Crystal & Space group & System & Functional & Result \\
\hline
orthorhombic Mn3Mo & Immm, #71 & -2.4% biaxial strain in (001), no Poisson relaxation & PBEsol & mean nearest-neighbour (NN) spacing 2.447 Å; shortest center-to-vertex distance in the Mo coordination polyhedron 2.447 Å; largest Mo–ligand distance in the first coordination shell 2.982 Å \\
tetragonal Li4BaN2 & I4_1/amd, #141 & - & PBEsol & calculated density 3.148 g cm⁻³; mean nearest-neighbour (NN) spacing 2.088 Å; lattice parameter a 3.822 Å; length of lattice vector c 27.89 Å; avg. NN distance at the Ba site (6 neighbors) 2.797 Å \\